Computed values

We ran AMSET without the carriers' screening of phonons (r2SCAN's bands fitted to HSE06's, with spin-orbit coupling) on ordered SrSe₀.₅S₀.₅ in R3̄m and found that its share of polar phonons in the pure crystal's scattering of electrons at 600 K is 99 %, its ratio of the best axis's peak power factor with electrons at 600 K by AMSET to the worst axis's at that doping is 1.0, its peak power factor with electrons at 600 K by AMSET along the best axis is 8.1 μW/(cm K²), its conductivity with 10¹⁹ electrons per cm³ at 600 K by AMSET is 18 S/cm and its mobility with 10¹⁹ electrons per cm³ at 600 K by AMSET is 11 cm²/(V s).
When Rb₃SeS₂ in P6̄2m is calculated with AMSET without the carriers' screening of phonons (r2SCAN's bands fitted to HSE06's, with spin-orbit coupling), the share of polar phonons in the pure crystal's scattering of electrons at 600 K is 95 %, the ratio of the best axis's peak power factor with electrons at 600 K by AMSET to the worst axis's at that doping is 1000, the peak power factor with electrons at 600 K by AMSET along the best axis is 18.0 μW/(cm K²), the conductivity with 10¹⁹ electrons per cm³ at 600 K by AMSET is 8 S/cm and the mobility with 10¹⁹ electrons per cm³ at 600 K by AMSET is 5 cm²/(V s).
When ordered ZnTe₀.₅S₀.₅ in Cm is calculated with AMSET without the carriers' screening of phonons (r2SCAN's bands fitted to HSE06's, with spin-orbit coupling), the share of polar phonons in the pure crystal's scattering of electrons at 600 K is 97 %, the ratio of the best axis's peak power factor with electrons at 600 K by AMSET to the worst axis's at that doping is 1.0, the peak power factor with electrons at 600 K by AMSET along the best axis is 4.6 μW/(cm K²), the conductivity with 10¹⁹ electrons per cm³ at 600 K by AMSET is 149 S/cm and the mobility with 10¹⁹ electrons per cm³ at 600 K by AMSET is 93 cm²/(V s).
We ran AMSET without the carriers' screening of phonons (r2SCAN's bands fitted to HSE06's, with spin-orbit coupling) on wurtzite-derived Zn₂PN₃ and found that its share of polar phonons in the pure crystal's scattering of electrons at 600 K is 94 %, its ratio of the best axis's peak power factor with electrons at 600 K by AMSET to the worst axis's at that doping is 1.2, its peak power factor with electrons at 600 K by AMSET along the best axis is 3.3 μW/(cm K²), its conductivity with 10¹⁹ electrons per cm³ at 600 K by AMSET is 54 S/cm and its mobility with 10¹⁹ electrons per cm³ at 600 K by AMSET is 34 cm²/(V s).
When chalcopyrite BeSiAs2 in I-42d is calculated with AMSET without the carriers' screening of phonons (r2SCAN's bands fitted to HSE06's, with spin-orbit coupling), the share of polar phonons in the pure crystal's scattering of electrons at 600 K is 82 %, the ratio of the best axis's peak power factor with electrons at 600 K by AMSET to the worst axis's at that doping is 1.3, the peak power factor with electrons at 600 K by AMSET along the best axis is 65.1 μW/(cm K²), the conductivity with 10¹⁹ electrons per cm³ at 600 K by AMSET is 183 S/cm and the mobility with 10¹⁹ electrons per cm³ at 600 K by AMSET is 114 cm²/(V s).
We ran AMSET without the carriers' screening of phonons (r2SCAN's bands fitted to HSE06's, with spin-orbit coupling) on As2OS2 in P-1 and found that its share of polar phonons in the pure crystal's scattering of electrons at 600 K is 88 %, its ratio of the best axis's peak power factor with electrons at 600 K by AMSET to the worst axis's at that doping is 541.2, its peak power factor with electrons at 600 K by AMSET along the best axis is 15.9 μW/(cm K²), its conductivity with 10¹⁹ electrons per cm³ at 600 K by AMSET is 11 S/cm and its mobility with 10¹⁹ electrons per cm³ at 600 K by AMSET is 7 cm²/(V s).
When Na₂Ga₂GeS₆ in Fdd2 is calculated with AMSET without the carriers' screening of phonons (r2SCAN's bands fitted to HSE06's, with spin-orbit coupling), the share of polar phonons in the pure crystal's scattering of electrons at 600 K is 90 %, the ratio of the best axis's peak power factor with electrons at 600 K by AMSET to the worst axis's at that doping is 1.1, the peak power factor with electrons at 600 K by AMSET along the best axis is 1.2 μW/(cm K²), the conductivity with 10¹⁹ electrons per cm³ at 600 K by AMSET is 11 S/cm and the mobility with 10¹⁹ electrons per cm³ at 600 K by AMSET is 7 cm²/(V s).